1. alpha-quartz SiO2 in P3221, As on Si's site next to Ge on Si's site, charge -1: r²SCAN (remark: such values missed their lab check) initial-state O 1s binding-energy shift from the perfect crystal (one atom 3.0 Å from the defect's centre) -0.68 eV, initial-state Si 2p binding-energy shift from the perfect crystal (one atom 3.4 Å from the defect's centre) -1.38 eV, initial-state Si 2p binding-energy shift from the perfect crystal (one atom 3.5 Å from the defect's centre) -0.73 eV, initial-state Si 2p binding-energy shift from the perfect crystal (one atom 3.7 Å from the defect's centre) -1.45 eV, initial-state Si 2p binding-energy shift from the perfect crystal (one atom 4.0 Å from the defect's centre) -0.72 eV, initial-state Si 2p binding-energy shift from the perfect crystal (one atom 4.3 Å from the defect's centre, the lower in value of 2 sorts there) -0.94 eV
2. monoclinic HfO2 in P2_1/c, complex of the O self-interstitial and substitutional Ti on the Hf site, q = -2, 3-fold coordinated O site, host O–Hf bond lengths 2.04–2.14 Å: r²SCAN (remark: such values missed their lab check) initial-state O 1s binding-energy shift from the perfect crystal (mean over 2 atoms 3.8 Å from the defect's centre) -0.57 eV, initial-state O 1s binding-energy shift from the perfect crystal (one atom 4.0 Å from the defect's centre) -0.64 eV, initial-state O 1s binding-energy shift from the perfect crystal (one atom 4.2 Å from the defect's centre, the lower in value of 2 sorts there) -0.61 eV, initial-state O 1s binding-energy shift from the perfect crystal (one atom 4.2 Å from the defect's centre, the higher in value of 2 sorts there) -0.10 eV, initial-state O 1s binding-energy shift from the perfect crystal (one atom 4.5 Å from the defect's centre) 0.04 eV, initial-state O 1s binding-energy shift from the perfect crystal (one atom 5.3 Å from the defect's centre) -0.22 eV